Simulation summary

SevenNet-0 (machine-learned potential) gives In5As4Sb (R3m) a VRH shear modulus G of 14.13 GPa, a Young's modulus (Voigt–Reuss–Hill average) of 37.82 GPa, an elastic stiffness coefficient c11 of 55.68 GPa, an elastic stiffness coefficient c12 of 28.61 GPa, an elastic stiffness coefficient c13 of 29.29 GPa and an elastic stiffness coefficient c33 of 65.26 GPa.
r2SCAN predicts that In2Ga2P3As (Amm2) has a VRH shear modulus G of 41.31 GPa, a Young's modulus (Voigt–Reuss–Hill average) of 104.7 GPa, a polycrystalline Poisson's ratio ν (Hill average) of 0.267, a Vickers hardness (empirical model) of 6.238 GPa, a longitudinal sound velocity v_l (polycrystalline) of 5.245 km/s and an isotropic aggregate V_S of 2.958 km/s.
PET-OMAD-S (machine-learned potential) gives AgCu (R-3m) a VRH shear modulus G of 41.45 GPa, a Young's modulus (Voigt–Reuss–Hill average) of 112.6 GPa, an elastic stiffness coefficient c11 of 200.6 GPa, an elastic stiffness coefficient c12 of 104.0 GPa, an elastic stiffness coefficient c13 of 92.02 GPa and an elastic stiffness coefficient c33 of 209.6 GPa.
PET-OMAD-S+D3(BJ) (machine-learned potential) gives K2AuAs (Cmcm) a VRH shear modulus G of 15.02 GPa, a Young's modulus (Voigt–Reuss–Hill average) of 38.14 GPa, a highest zone-center phonon frequency of the computed cell of 225.0 1/cm, a polycrystalline Poisson's ratio ν (Hill average) of 0.270, a longitudinal sound velocity v_l (polycrystalline) of 2.931 km/s and an isotropic aggregate V_S of 1.646 km/s.
EAM (force field) gives PtCu5 (P-3m1) a VRH shear modulus G of 41.34 GPa, a Young's modulus (Voigt–Reuss–Hill average) of 112.8 GPa, an elastic stiffness coefficient c11 of 210.3 GPa, an elastic stiffness coefficient c12 of 111.6 GPa, an elastic stiffness coefficient c13 of 89.97 GPa and an elastic stiffness coefficient c33 of 236.7 GPa.
SevenNet-l3i5 (machine-learned potential) gives Zr4Ni7Ge6 (Im-3m) a VRH shear modulus G of 59.59 GPa, a Young's modulus (Voigt–Reuss–Hill average) of 158.4 GPa, an elastic stiffness coefficient c11 of 234.3 GPa, an elastic stiffness coefficient c12 of 114.9 GPa, an elastic stiffness coefficient c44 of 59.50 GPa and a highest zone-center phonon frequency of the computed cell of 259.6 1/cm.
PET-MAD-S 1.6 (machine-learned potential) gives Mg3CdHg5Zn3S12 (P31m) a VRH shear modulus G of 18.21 GPa, a Young's modulus (Voigt–Reuss–Hill average) of 49.59 GPa, a highest zone-center phonon frequency of the computed cell of 368.8 1/cm and a mixing enthalpy with respect to P3m1 MgCd2ZnS4 and P3m1 MgHg2ZnS4 of -0.061 meV atom⁻¹.
PET-OMat-S (machine-learned potential) gives Ni6Cu2AgIn3 (P-6m2) a VRH shear modulus G of 40.54 GPa, a Young's modulus (Voigt–Reuss–Hill average) of 108.5 GPa, an elastic stiffness coefficient c11 of 172.9 GPa, an elastic stiffness coefficient c12 of 97.40 GPa, an elastic stiffness coefficient c13 of 63.44 GPa and an elastic stiffness coefficient c33 of 210.4 GPa.
PET-OMat-S (machine-learned potential) gives NbW2MoSi8 (Cmmm) a VRH shear modulus G of 150.0 GPa, a Young's modulus (Voigt–Reuss–Hill average) of 360.6 GPa, a polycrystalline Poisson's ratio ν (Hill average) of 0.202, a longitudinal sound velocity v_l (polycrystalline) of 7.191 km/s, an isotropic aggregate V_S of 4.394 km/s and a θ_D^el of 600.6 K.
SevenNet-0 (machine-learned potential) gives MgZn3CdO5 (Cm) a VRH shear modulus G of 34.63 GPa, a Young's modulus (Voigt–Reuss–Hill average) of 94.66 GPa, a highest zone-center phonon frequency of the computed cell of 538.2 1/cm, a mixing enthalpy with respect to Cm MgZn4O5 and Cm MgCd4O5 of 7.466 meV atom⁻¹, a polycrystalline Poisson's ratio ν (Hill average) of 0.367 and a longitudinal sound velocity v_l (polycrystalline) of 5.628 km/s.
SevenNet-0 (machine-learned potential) gives NiBi2 (C2/m) a VRH shear modulus G of 9.04 GPa, a Young's modulus (Voigt–Reuss–Hill average) of 25.56 GPa, a polycrystalline Poisson's ratio ν (Hill average) of 0.414, a longitudinal sound velocity v_l (polycrystalline) of 2.364 km/s, an isotropic aggregate V_S of 0.905 km/s and a θ_D^el of 106.1 K.
PET-OMat-S (machine-learned potential) gives Cu2InAl3 (Fmm2) a VRH shear modulus G of 21.41 GPa and a Young's modulus (Voigt–Reuss–Hill average) of 59.12 GPa.